Simulation summary

Crystal; Symmetry; System; Method; Remark; Result
La₂Ni₂Zn; No. 71; -; DFT-LDA; -; mean density of states in a window of roughly ±0.2 eV centred on EF 0.843 states/eV per atom
Cu₂SnZr; No. 194; -; DFT (PBEsol); without LO-TO splitting; ω_max(Γ) 216 cm-1
Cs4TlCl5; I4; +1.2% uniaxial strain along [100]; DFT (PBEsol); without LO-TO splitting; ω_max(Γ) 124 cm-1
N₄Sn₂Zr; No. 160; -; DFT (PBEsol); -; lowest zone-center optical phonon frequency (negative if imaginary) 84.78 cm-1
BeHgTe₃Zn; No. 156; -; r2SCAN meta-GGA; -; harmonic mean of the directional hole effective masses 0.229 m_0
MgBe5S2Te4; P3m1; -; r2SCAN meta-GGA; -; lowest zone-center optical phonon frequency (negative if imaginary) 32.47 cm-1
CdMg₄S₂Se₃; No. 160; -; r2SCAN50; -; theoretical smallest direct gap 5.706 eV
MgMnPt₂; No. 47; at 4.5 gigapascals; SevenNet-0 (machine-learned potential); -; frequency of the highest optical mode at Γ in the computed cell 273.8 cm-1
Ti3Nb3Pt2; Pmm2; -; DFT (PBEsol); -; ΘD (elastic) 401.0 K
D03 Fe3Ga; Fm-3m; at 6 GPa; r2SCAN meta-GGA; -; magnetic moment 1.9 μB per atom
TaAuCu; P-6m2; -; DFT (PBEsol); -; room-temperature resistivity 13 μΩ cm
LiNaPbSe₄Zn; No. 7; -; PET-OMat-S (machine-learned potential); without LO-TO splitting; ω_max(Γ) 311 cm-1
MnPdPt2O6; Cmmm; -; mBEEF; not the ground state; maximum spin magnetic moment on a single atom 4.542 Bohr magnetons
Mg₅O₆Zn; No. 115; -; PET-OMAD-S (machine-learned potential); -; "average lattice thermal conductivity at 300 K 25.08 W/(m K); lattice thermal conductivity κ⊥ (normal to c) at 300 K 23.39 W/(m K); lattice thermal conductivity in the c direction at 300 K 28.45 W/(m K); average lattice thermal conductivity of the isotopically pure crystal at 300 K 26.54 W/(m K)"
ordered CdBr₀.₂₅Cl₁.₇₅; No. 6; -; r2SCAN+D3(BJ); -; formation enthalpy -1.4 eV atom⁻¹
RhNi3Al4; Im-3m; -; DFT-LDA; -; theoretical band gap 0.0 eV